First-principles data

* AlN:Zn,Si (16.7 and 16.7 cat%, respectively), layered hexagonal structure with the layers fixed flat, on a wurtzite-phase (0001) template at +1% epitaxial strain, single quasirandom Al32Zn8Si8N48 supercell: r²SCAN (remark: not checked against measurements) relative energy with respect to the wurtzite film 449.6 meV per formula unit
* GaN:Zn,Ti (8.33 and 8.33 cat%, respectively), layered hexagonal structure with the layers fixed flat, on a wurtzite-phase (0001) template at 0% epitaxial strain, single quasirandom Ga40Zn4Ti4N48 supercell: r2SCAN+rVV10 (remark: not checked against measurements) relative energy with respect to the wurtzite film 466.4 meV per formula unit
* GaN:Zn,Zr (16.7 and 16.7 cat%, respectively), layered hexagonal structure with the layers fixed flat, on a wurtzite-phase (0001) template at 0% epitaxial strain, single quasirandom Ga32Zn8Zr8N48 supercell: LDA (remark: not checked against measurements) relative energy with respect to the wurtzite film 358.1 meV per formula unit
* GaN:Zn,Si (16.7 and 16.7 cat%, respectively), layered hexagonal structure with the layers fixed flat, on a wurtzite-phase (0001) template at 0% epitaxial strain, single quasirandom Ga32Zn8Si8N48 supercell: HSE06 on r2SCAN+rVV10 geometries (remark: not checked against measurements) relative energy with respect to the wurtzite film 564.1 meV per formula unit
* AlN:Ca,Ti (8.33 and 8.33 cat%, respectively), layered hexagonal structure with the layers fixed flat, on a wurtzite-phase (0001) template at +1% epitaxial strain, single quasirandom Al40Ca4Ti4N48 supercell: LDA (remark: not checked against measurements) relative energy with respect to the wurtzite film 253.2 meV per formula unit
* AlN:Ca,Hf (16.7 and 16.7 cat%, respectively), layered hexagonal structure with the layers fixed flat, on a wurtzite-phase (0001) template at -2% epitaxial strain, single quasirandom Al32Ca8Hf8N48 supercell: GGA-PBEsol (remark: not checked against measurements) relative energy with respect to the wurtzite film 396.0 meV per formula unit
* AlN:Mg,Zr (16.7 and 16.7 cat%, respectively), layered hexagonal structure with the layers fixed flat, on a wurtzite-phase (0001) template at +3% epitaxial strain, single quasirandom Al32Mg8Zr8N48 supercell: HSE06 on r2SCAN+rVV10 geometries (remark: not checked against measurements) relative energy with respect to the wurtzite film 87.6 meV per formula unit
* layered hexagonal ZnO doped with 8.33 cat% Be, held flat, on a wurtzite-phase (0001) template at +3% epitaxial strain, single quasirandom Zn44Be4O48 supercell: r2SCAN+rVV10 (remark: not checked against measurements) relative energy with respect to the wurtzite film 127.0 meV per formula unit